{"formula": "tetragonal lanthanum oxychloride", "sg": "P4/nmm, #129", "xc": "PBE", "heat of formation [eV/atom]": -3.17, "experimental value": "formation enthalpy = -1018.8 kJ/mol (tetragonal, 298 K)"}
{"formula": "Ti2NbN2", "sg": "Immm, #71", "xc": "r2SCAN", "heat of formation [eV/atom]": -1.50}
{"formula": "DyMg5", "sg": "P21/m, #11", "xc": "PBE", "heat of formation [eV/atom]": -0.04}
{"formula": "Mn4GeS2", "sg": "I4/mmm, #139", "xc": "r2SCAN", "heat of formation [eV/atom]": -0.64}
{"formula": "ScTaN2", "sg": "P63/mmc, #194", "xc": "PBE", "heat of formation [eV/atom]": -1.64}
{"formula": "Ta2CrB2", "sg": "P4/mbm, #127", "xc": "r2SCAN", "heat of formation [eV/atom]": -0.73}
{"formula": "LaAu2Al2", "sg": "I4/mmm", "xc": "r2SCAN", "heat of formation [eV/atom]": -0.83}
{"formula": "Cs2CrVF6", "sg": "I4/mmm, #139", "xc": "r2SCAN+U", "heat of formation [eV/atom]": -2.94}
{"formula": "silver fluoride", "sg": "P63/mmc, #194", "xc": "r2SCAN+rVV10", "heat of formation [eV/atom]": -1.17, "experimental value": "AgF (rock salt (B1), Fm-3m): formation enthalpy = -204.6 kJ/mol (298.15 K)"}
{"formula": "BaMgSiSe4", "sg": "Ama2, #40", "xc": "r2SCAN+rVV10", "heat of formation [eV/atom]": -1.39}
{"formula": "K2CuO3", "sg": "Cmcm", "xc": "r2SCAN", "heat of formation [eV/atom]": -0.96}
{"formula": "HfNi2ZnSb2", "sg": "R3m", "xc": "PBE", "heat of formation [eV/atom]": -0.43}
{"formula": "Y2BeB3", "sg": "P6/mmm, #191", "xc": "r2SCAN", "heat of formation [eV/atom]": -0.45}
{"formula": "Ca6MgHg2", "sg": "I4/mcm", "xc": "r2SCAN", "heat of formation [eV/atom]": -0.29}
{"formula": "Sc2CrTaN4", "sg": "P63/mmc, #194", "xc": "r2SCAN", "heat of formation [eV/atom]": -1.71}
{"formula": "Li2Pd3As2O12", "sg": "P-1, #2", "xc": "r2SCAN", "heat of formation [eV/atom]": -1.09}
{"formula": "YMnIn", "sg": "P63/mmc, #194", "xc": "r2SCAN", "heat of formation [eV/atom]": -0.38}
{"formula": "KVMoF6", "sg": "P42/mmc", "xc": "r2SCAN+U", "heat of formation [eV/atom]": -2.95}
{"formula": "Ba2SrY4O9", "sg": "R3, #146", "xc": "r2SCAN", "heat of formation [eV/atom]": -3.46}
{"formula": "KCuZnF6", "sg": "Imma, #74", "xc": "r2SCAN", "heat of formation [eV/atom]": -2.32}
{"formula": "CuNBr", "sg": "Cmce", "xc": "r2SCAN+rVV10", "heat of formation [eV/atom]": -0.23}
{"formula": "BaZnSi", "sg": "P-6m2, #187", "xc": "r2SCAN", "heat of formation [eV/atom]": -0.47}
{"formula": "Cd3Mn2O5", "sg": "C2/m, #12", "xc": "r2SCAN+U", "heat of formation [eV/atom]": -1.56}
{"formula": "Sm3CSb", "sg": "Pm-3m, #221", "xc": "PBEsol", "heat of formation [eV/atom]": -0.60}